## Nb5C2N3 [P-6m2]
WC results
density of states N(E) averaged over approximately EF ± 0.2 eV: 0.444 states/eV per atom

## ordered SrZnInAl1.5Ga0.5 [No. 5]
N12 results
density of states N(E) averaged over approximately EF ± 0.2 eV: 0.249 states/eV per atom

## ordered Hf0.5Zr1.5Au [No. 99]
vdW-DF3-opt1 results
density of states N(E) averaged over approximately EF ± 0.2 eV: 0.498 states/eV per atom

## RuPdO2 [No. 166]
r2SCAN+rVV10 results
density of states N(E) averaged over approximately EF ± 0.2 eV: 0.757 states/eV per atom
average Fermi velocity: 3.105 10⁵ m/s

## La6LuScO2 [No. 225]
DFT-PBEsol results
density of states N(E) averaged over approximately EF ± 0.2 eV: 0.848 states/eV per atom

## Hf4ZnAlN2 [P-6m2]
DFT (LDA) results
density of states N(E) averaged over approximately EF ± 0.2 eV: 0.305 states/eV per atom

## BaZnCu [No. 187]
vdW-DF2 results
density of states N(E) averaged over approximately EF ± 0.2 eV: 0.682 states/eV per atom
average Fermi velocity: 5.174 10⁵ m/s

## ZrAlSe [P4/nmm]
DFT (LDA) results
density of states N(E) averaged over approximately EF ± 0.2 eV: 0.493 states/eV per atom

## Co2CuAl3 [Cmmm]
DFT-r2SCAN results
density of states N(E) averaged over approximately EF ± 0.2 eV: 0.557 states/eV per atom

## VSb2 [No. 140], -2% biaxial strain in the (110) plane
r2SCAN+D3(BJ) results
density of states N(E) averaged over approximately EF ± 0.2 eV: 0.660 states/eV per atom
energy relative to the unstrained structure: 12.83 meV atom⁻¹
avg. in-plane stress (+ = tension): -5.463 GPa

## YPd2Al3 [P6/mmm], on the lattice of YCu2Al3
DFT-HSE06 results
density of states N(E) averaged over approximately EF ± 0.2 eV: 0.351 states/eV per atom

## NbPt2S6 [No. 12]
DFT-HSE06 results
density of states N(E) averaged over approximately EF ± 0.2 eV: 0.272 states/eV per atom

## Ru3PtNi2 [P3m1]
DFT-HSE06 results
remark: doubtful: the cell isn't fully relaxed
density of states N(E) averaged over approximately EF ± 0.2 eV: 0.450 states/eV per atom
spin polarization ratio near the Fermi energy: 1.69 %
highest spin moment of any atom: 1.251 μB

## Ba2CuNiGe6 [Amm2], on the lattice of Ba2CuAgGe6
DFT-PBEsol results
density of states N(E) averaged over approximately EF ± 0.2 eV: 0.343 states/eV per atom

## ZrNbSe4 [No. 119], -1.5% uniaxial strain along [001]
DFT-r2SCAN results
density of states N(E) averaged over approximately EF ± 0.2 eV: 0.459 states/eV per atom
orientationally averaged unscreened plasma frequency: 2.624 eV
basal-plane Drude plasma energy ħω_p: 2.955 eV
⟨ρλ⟩ (orientational average): 27.91 10⁻¹⁶ Ω m²
ρλ perpendicular to the c-axis: 22.37 10⁻¹⁶ Ω m²
c-axis resistivity–mean free path product: 55.27 10⁻¹⁶ Ω m²

## CoCu2 [P-62m], on the lattice of CoAl2
DFT-HSE06 results
density of states N(E) averaged over approximately EF ± 0.2 eV: 0.355 states/eV per atom
spin polarization ratio near the Fermi energy: -26.94 %
highest spin moment of any atom: 2.000 μB